DFT results

PBEsol gives KAlSnO4 in I-4 an elastic modulus C33 of 32.47 GPa, an elastic modulus C44 of 15.31 GPa, a Hill-averaged Poisson ratio of 0.318, a longitudinal sound speed in the polycrystalline material of 4.045 km/s, a vt (polycrystal) of 2.092 km/s and an elastic Debye temperature θD of 268.0 K.

HSE06 predicts that In3Cu3Pd2 in #189 has an elastic modulus C33 of 132.1 GPa, an elastic modulus C44 of 67.26 GPa, a Hill-averaged Poisson ratio of 0.339, a longitudinal sound speed in the polycrystalline material of 4.140 km/s, a vt (polycrystal) of 2.044 km/s and an elastic Debye temperature θD of 266.5 K.

PBEsol gives K3Au3P2 in R-3m an elastic modulus C33 of 59.50 GPa, an elastic modulus C44 of 10.67 GPa, a Hill-averaged Poisson ratio of 0.339, a longitudinal sound speed in the polycrystalline material of 2.560 km/s, a vt (polycrystal) of 1.265 km/s and an elastic Debye temperature θD of 142.8 K.

PBEsol predicts that LaSc2In3 in P4/mmm has an elastic modulus C33 of 90.73 GPa, an elastic modulus C44 of 56.35 GPa and a Hill-averaged Poisson ratio of 0.316.

PBEsol gives NbTi3CN3 in #123 an elastic modulus C33 of 662.5 GPa, an elastic modulus C44 of 170.5 GPa, a Hill-averaged Poisson ratio of 0.224, a longitudinal sound speed in the polycrystalline material of 9.675 km/s, a vt (polycrystal) of 5.768 km/s and an elastic Debye temperature θD of 889.0 K.

HSE06 predicts that HfBaSb2 in #166 has an elastic modulus C33 of 92.73 GPa, an elastic modulus C44 of 43.72 GPa, a Hill-averaged Poisson ratio of 0.265, a longitudinal sound speed in the polycrystalline material of 3.583 km/s, a vt (polycrystal) of 2.026 km/s and an elastic Debye temperature θD of 211.0 K.

PBEsol gives Hf4Nb3 in I4/mmm an elastic modulus C33 of 135.9 GPa, an elastic modulus C44 of 31.24 GPa, a Hill-averaged Poisson ratio of 0.414, a longitudinal sound speed in the polycrystalline material of 3.635 km/s, a vt (polycrystal) of 1.395 km/s and an elastic Debye temperature θD of 174.6 K.

PBEsol predicts that PtNb3Hf2 in #166 has an elastic modulus C33 of 298.4 GPa, an elastic modulus C44 of 66.88 GPa, a Hill-averaged Poisson ratio of 0.328, a longitudinal sound speed in the polycrystalline material of 4.671 km/s, a vt (polycrystal) of 2.365 km/s and an elastic Debye temperature θD of 297.9 K.

PBEsol predicts that CoFe7N2 in #139 has an elastic modulus C33 of 379.2 GPa, an elastic modulus C44 of 91.12 GPa, a largest local magnetic moment (spin contribution) of 3.006 Bohr magnetons, a Hill-averaged Poisson ratio of 0.307, a longitudinal sound speed in the polycrystalline material of 6.600 km/s and a vt (polycrystal) of 3.485 km/s.

PBEsol predicts that Sc2ZnAl3 in R-3m has an elastic modulus C33 of 191.9 GPa, an elastic modulus C44 of 67.21 GPa, a Hill-averaged Poisson ratio of 0.197, a longitudinal sound speed in the polycrystalline material of 7.020 km/s, a vt (polycrystal) of 4.311 km/s and an elastic Debye temperature θD of 547.7 K.

PBEsol gives TiTlCsF6 in #149 an elastic modulus C33 of 13.86 GPa, an elastic modulus C44 of 6.48 GPa, a Hill-averaged Poisson ratio of 0.358, a longitudinal sound speed in the polycrystalline material of 2.382 km/s, a vt (polycrystal) of 1.121 km/s and an elastic Debye temperature θD of 133.5 K.

PBEsol gives Zr5HfN6 in #123 an elastic modulus C33 of 591.4 GPa, an elastic modulus C44 of 127.5 GPa, a Hill-averaged Poisson ratio of 0.248, a longitudinal sound speed in the polycrystalline material of 7.614 km/s, a vt (polycrystal) of 4.405 km/s and an elastic Debye temperature θD of 640.8 K.

HSE12 gives Pd2SrSiSb in #107 an elastic modulus C33 of 136.9 GPa, an elastic modulus C44 of 38.52 GPa, a Hill-averaged Poisson ratio of 0.322, a longitudinal sound speed in the polycrystalline material of 4.357 km/s, a vt (polycrystal) of 2.234 km/s and an elastic Debye temperature θD of 271.0 K.

GFN1-xTB (tight binding) predicts that Ag2ZnCl4 in I-42m has an elastic modulus C33 of 20.82 GPa, an elastic modulus C44 of 4.68 GPa, a Hill-averaged Poisson ratio of 0.408, a longitudinal sound speed in the polycrystalline material of 2.441 km/s, a vt (polycrystal) of 0.961 km/s and an elastic Debye temperature θD of 105.9 K.

rVV10 gives PtTiSSe3 in #156 an elastic modulus C33 of 39.14 GPa, an elastic modulus C44 of 17.48 GPa and a Hill-averaged Poisson ratio of 0.254.

r²SCAN gives AgBa2O2F in #166 an elastic modulus C33 of 54.17 GPa, an elastic modulus C44 of 12.13 GPa, a Hill-averaged Poisson ratio of 0.382, a longitudinal sound speed in the polycrystalline material of 3.593 km/s, a vt (polycrystal) of 1.571 km/s and an elastic Debye temperature θD of 187.0 K.

HSE06 gives SnRuLa in #129 an elastic modulus C33 of 100.9 GPa, an elastic modulus C44 of 16.35 GPa and a Hill-averaged Poisson ratio of 0.296.

r²SCAN predicts that epsilon-Ti2N in #136 has an elastic modulus C33 of 460.9 GPa, an elastic modulus C44 of 151.6 GPa and a Hill-averaged Poisson ratio of 0.264.

r²SCAN gives Sr2AlTaO6 in I4/m an elastic modulus C33 of 324.6 GPa, an elastic modulus C44 of 132.1 GPa, a Hill-averaged Poisson ratio of 0.239, a longitudinal sound speed in the polycrystalline material of 7.178 km/s, a vt (polycrystal) of 4.205 km/s and an elastic Debye temperature θD of 609.6 K.

PBEsol gives HfIrRh2 in P4/mmm an elastic modulus C33 of 405.4 GPa, an elastic modulus C44 of 187.7 GPa, an intraband plasma frequency ωp (isotropic average) of 6.168 eV, an intraband plasma energy for polarisation parallel to the basal plane of 5.961 eV, a free-carrier plasma energy in the c direction of 6.563 eV and a ρ × λ (directional average) of 7.509 10⁻¹⁶ Ω m².

HSE06 predicts that Ga2CdZr in #123 has an elastic modulus C33 of 190.0 GPa, an elastic modulus C44 of 47.31 GPa, a Hill-averaged Poisson ratio of 0.265, a longitudinal sound speed in the polycrystalline material of 4.736 km/s, a vt (polycrystal) of 2.679 km/s and an elastic Debye temperature θD of 336.6 K.

PBEsol predicts that Zr2W2C3 in R-3m has an elastic modulus C33 of 483.6 GPa, an elastic modulus C44 of 123.4 GPa, a Hill-averaged Poisson ratio of 0.279, a longitudinal sound speed in the polycrystalline material of 6.489 km/s, a vt (polycrystal) of 3.594 km/s and an elastic Debye temperature θD of 514.8 K.

PBEsol predicts that CdMgK2P2 in #115 has an elastic modulus C33 of 47.99 GPa, an elastic modulus C44 of 15.69 GPa, a Hill-averaged Poisson ratio of 0.236, a longitudinal sound speed in the polycrystalline material of 4.425 km/s, a vt (polycrystal) of 2.601 km/s and an elastic Debye temperature θD of 294.8 K.

PBEsol gives In2B5N6P in #160 an elastic modulus C33 of 505.0 GPa, an elastic modulus C44 of 100.6 GPa, a Hill-averaged Poisson ratio of 0.314, a longitudinal sound speed in the polycrystalline material of 7.963 km/s, a vt (polycrystal) of 4.149 km/s and an elastic Debye temperature θD of 661.5 K.

HSE06 predicts that AgPtW in #129 has an elastic modulus C33 of 259.5 GPa, an elastic modulus C44 of 59.42 GPa, a Hill-averaged Poisson ratio of 0.337, a longitudinal sound speed in the polycrystalline material of 4.098 km/s, a vt (polycrystal) of 2.030 km/s and an elastic Debye temperature θD of 269.3 K.

PBEsol gives CaLaYZn in I4/mmm an elastic modulus C33 of 40.56 GPa, an elastic modulus C44 of 24.64 GPa, a Hill-averaged Poisson ratio of 0.243, a longitudinal sound speed in the polycrystalline material of 3.615 km/s, a vt (polycrystal) of 2.107 km/s and an elastic Debye temperature θD of 223.6 K.

BEEF-vdW gives Ru4GeSi3 in #146 an elastic modulus C33 of 357.5 GPa, an elastic modulus C44 of 89.10 GPa, a Hill-averaged Poisson ratio of 0.287, a longitudinal sound speed in the polycrystalline material of 6.163 km/s, a vt (polycrystal) of 3.367 km/s and an elastic Debye temperature θD of 467.8 K.

PBEsol gives Zn4HfCd in #191 an elastic modulus C33 of 157.0 GPa, an elastic modulus C44 of 20.26 GPa, an intraband plasma frequency ωp (isotropic average) of 5.666 eV, an intraband plasma energy for polarisation parallel to the basal plane of 5.305 eV, a free-carrier plasma energy in the c direction of 6.326 eV and a ρ × λ (directional average) of 12.88 10⁻¹⁶ Ω m².

PBEsol gives AlZn2Y4In in #166 an elastic modulus C33 of 144.0 GPa, an elastic modulus C44 of 34.18 GPa, a Hill-averaged Poisson ratio of 0.255, a longitudinal sound speed in the polycrystalline material of 4.610 km/s, a vt (polycrystal) of 2.643 km/s and an elastic Debye temperature θD of 306.9 K.

PBEsol gives AlCu2Ti in #194 an elastic modulus C33 of 280.8 GPa, an elastic modulus C44 of 69.82 GPa, a Hill-averaged Poisson ratio of 0.268, a longitudinal sound speed in the polycrystalline material of 6.388 km/s, a vt (polycrystal) of 3.598 km/s and an elastic Debye temperature θD of 498.1 K.

PBEsol gives AlPt5Si in #123 an elastic modulus C33 of 354.1 GPa, an elastic modulus C44 of 102.9 GPa, a Hill-averaged Poisson ratio of 0.323, a longitudinal sound speed in the polycrystalline material of 4.756 km/s, a vt (polycrystal) of 2.433 km/s and an elastic Debye temperature θD of 329.8 K.

PBEsol gives SnHf2As3 in #115 an elastic modulus C33 of 216.5 GPa, an elastic modulus C44 of 30.44 GPa, an intraband plasma frequency ωp (isotropic average) of 4.024 eV, an intraband plasma energy for polarisation parallel to the basal plane of 4.645 eV, a free-carrier plasma energy in the c direction of 2.329 eV and a ρ × λ (directional average) of 20.97 10⁻¹⁶ Ω m².